Calculated properties

formula & symmetry & system & functional & remark & result \\
\hline
Mg2YPt9 & P4/mmm, #123 & substitutional Ca impurity at the Mg site (CaMg), 1 in 4 & TM & - & density of states N(E) averaged over approximately E_F ± 0.4 eV 0.761 states/eV per atom \\
Hf3Zr2C2N3 & I4mm, #107 & - & r²SCAN & - & density of states N(E) averaged over approximately E_F ± 0.4 eV 0.243 states/eV per atom \\
In8Te3Se4S & P3m1, #156 & neutral S antisite on the Te site (STe) (site 2 of 3), 48-atom cell, from the pure elements & HSE06+D3(BJ) & doubtful: it includes the strain energy of another functional's geometry & defect formation energy -0.67 eV \\
Sc5Pd2As & Fmmm & neutral Sc interstitial, 32-atom cell, from the pure elements & GGA-PBEsol & - & defect formation energy 2.83 eV \\
Sc2IrPt(110) surface & P4/mmm, #123 & 6.8 Å film & WC & doubtful & density of states N(E) averaged over approximately E_F ± 0.2 eV 0.626 states/eV per atom \\
LuZnSn2(100) surface & P4/nmm, #129 & 8.5 Å film & r²SCAN & - & mean nearest-neighbour distance 2.835 Å; slab thickness between the outermost nuclei 6.906 Å; minimum nearest-neighbour distance 2.627 Å \\
PtAgBi6(11-20) surface & R-3, #148 & 7.0 Å film & r²SCAN & - & WF 4.19 eV \\
ScCu6Si2 & P4/mmm & neutral O interstitial, 36-atom cell & GGA-PBEsol & - & density of states N(E) averaged over approximately E_F ± 0.4 eV 0.334 states/eV per atom \\
Ta2SnO6 & C2/c, #15 & - & GGA-PBEsol & - & formation energy -2.58 eV per atom \\
Ag2Zn8Ga & C2/m & (100) surface, 13.4 Å film & r²SCAN & - & surface energy per unit area 1.08 J/m^2 \\
Mn4Co8Ga3Al & R-3m, #166 & substitutional Li impurity at the Ga site (LiGa) (site 2 of 2), 1 in 9 & GGA-PBEsol & - & unit-cell edge length a 3.973 Å; unit-cell edge length c 38.93 Å; average distance from the dopant site to its 8 nearest neighbors 2.408 Å; volume change per atom -0.648 % \\
Ag2SnSb & P21/m & neutral Sn vacancy, 32-atom cell, from the pure elements & GGA-PBEsol & - & defect formation energy 0.93 eV \\
BaBiBS4 & P-1 & Zn substituting for B, 1 in 6 & r²SCAN & - & unit-cell edge length a 6.363 Å; b-axis length 7.728 Å; unit-cell edge length c 7.980 Å; average distance from the dopant site to its 3 nearest neighbors 2.198 Å; volume change per atom -0.090 % \\
Mg2ZnBN3 & P63/mmc, #194 & substitutional As impurity at the N site (AsN) (5-fold site), 4.17% As & v2-sregTM & - & calculated largest eigenvalue gap in the neighborhood of the Fermi level 0.259 eV; calculated electronic gap between occupied and empty levels 0.259 eV \\
Ta7Mo & P4/mmm & Re substituting for Mo, 1 in 4 & r²SCAN & - & unit-cell edge length a 4.631 Å; unit-cell edge length c 6.579 Å; average distance from the dopant site to its 8 nearest neighbors 2.804 Å; volume change per atom -0.293 % \\
GaAlNAs & Pmn21 & - & mBEEF & doubtful: it includes the strain energy of another functional's geometry & formation energy -0.63 eV per atom \\
Sr3Cu2AgZn3 & P-62c, #190 & - & r2SCAN+D3(BJ) & doubtful: the cell and its end members may not have kept one structure & energy relative to the composition-weighted average of SrAgZn and SrCuZn in their P-62m forms -0.410 meV per atom \\
Ga7PSb6 & P1 & neutral Sb vacancy (site 1 of 6), 28-atom cell, from the pure elements & PBEsol+D3(BJ) & doubtful: it includes the strain energy of another functional's geometry & defect formation energy 2.97 eV \\
Ga2TeS & - & neutral S vacancy (VS) in a sheet, 32-atom cell, from the pure elements & r²SCAN & - & defect formation energy 3.04 eV \\
Mn5Si3-type Y5Si3 & - & substitutional Ti impurity at the Si site (TiSi), 1 in 12 & r²SCAN & - & density of states N(E) averaged over approximately E_F ± 0.4 eV 0.587 states/eV per atom; degree of spin polarisation around E_F -0.59 %; net spin magnetic moment per cell 6.25 μ_B \\
MgZn3Si2O8 & Imm2 & Al substituting for Mg, 1 in 4 & GGA-PBEsol & - & calculated largest eigenvalue gap in the neighborhood of the Fermi level 2.248 eV; calculated electronic gap between occupied and empty levels 0.000 eV \\
CsGaH4 & Pnma & (100) surface, 4.9 Å film & HISS+SOC & doubtful: the cells may differ in a second way, such as a distortion that only some of them made, so their differences needn't come from the stated change & calculated E_g (direct) 6.440 eV \\
Rh7Co & Fm-3m & - & MS0 & not the ground state & density of states N(E) averaged over approximately E_F ± 0.4 eV 1.060 states/eV per atom; degree of spin polarisation around E_F 7.96 %; max. atomic spin moment m_s 2.256 μ_B \\
Ba3Hf2ZrO9 & P-3m1, #164 & substitutional N impurity at the O site (NO) (next to 1 Hf and 1 Zr), 1 in 18 & vdW-DF2 & - & net spin magnetic moment per cell 1 μ_B; max. atomic spin moment m_s 0.798 μ_B \\